1. Ga2GeTe in I-42d: r²SCAN+rVV10 shifted to the HSE06 gap calculated onset–gap separation (E_onset − E_gap) 0.10 eV, direct absorption edge (α = 10 μm⁻¹) 2.13 eV, 589 nm absorption coefficient due to k-conserving transitions 9.2 per μm, theoretical maximum power conversion efficiency of a 0.5 μm thick solar cell from direct absorption 29.6 %
2. C15 PuCo₂: r²SCAN Pu 6d orbital occupancy per atom 2.8, centroid of the occupied Pu 6d PDOS (EF = 0) -3.03 eV, Pu 5f orbital occupancy per atom 5.4, centroid of the occupied Pu 5f PDOS (EF = 0) -1.16 eV, Co 3d orbital occupancy per atom 7.7, centroid of the occupied Co 3d PDOS (EF = 0) -2.48 eV
3. Pd₃Pt₄Zn in C2/m: r²SCAN Drude plasma energy ħΩ_p 5.59 eV, √⟨v_F²⟩ 3.85 ×10⁵ m/s, resistivity–mean free path product (ρλ) 6.97 ×10⁻¹⁶ Ω m², smallest principal plasma frequency 3.94 eV, maximum plasma energy ħω_p 6.75 eV, figure of merit ρλ along the optimal transport axis 4.78 ×10⁻¹⁶ Ω m²
4. Ca₁₁(CN₂)₂N₆ in P4₂/mnm: r²SCAN mean atoms-in-molecules (AIM) basin volume for Ca 13.8 Å3, mean atoms-in-molecules (AIM) basin volume for C 7.1 Å3, mean atoms-in-molecules (AIM) basin volume for N 20.9 Å3